First-principles data

Ti$_4$MoAl (P4/mmm) by rev-vdW-DF2 -> computed band-gap energy 0.0 eV
K2S2O5 (P21/m), -2.25% biaxial strain in the (001) plane, other dimensions held by SCAN0 -> computed band-gap energy 5.9 eV
W3TaRh2 (Fmm2) by HSE06 -> computed band-gap energy 0.0 eV
MgTlF$_3$ fluoroperovskite, at 8 GPa by PBEsol -> computed band-gap energy 3.9 eV
Na$_2$YAgBr$_6$ (R3) by HSE06 -> computed band-gap energy 4.6 eV
Zr$_2$InN (P6$_3$/mmc), +0.75% biaxial strain in the (0001) plane by HSE06 -> computed band-gap energy 0.0 eV
Si4C3Ge (P-43m), at 8 GPa by HSE06 -> computed band-gap energy 0.0 eV
Co3Cu (P4/mmm) by HSE06 -> computed band-gap energy 0.0 eV
magnesium sulphate (I$\bar{4}$) by HSEsol -> computed band-gap energy 7.5 eV
Hg4SSeTe2 (I-42m), +2.4% uniaxial strain along [110], other dimensions held by SCAN -> computed band-gap energy 0.0 eV
CdMgPtSb (F$\bar{4}$3m) by HSE06 -> computed band-gap energy 0.0 eV
TiNiCuAl (F-43m), at 12 GPa by PBEsol -> computed band-gap energy 0.0 eV
SnSi$_3$ (P3m1) by vdW-DF-cx -> computed band-gap energy 0.0 eV
Tl3VSe3S (R3m) by PBEsol -> computed band-gap energy 1.4 eV
CsAlTe$_2$ (C2/c) by LC-ωPBE -> computed band-gap energy 7.4 eV
Al2BSb3 (I-4m2) by r2SCAN -> computed band-gap energy 0.3 eV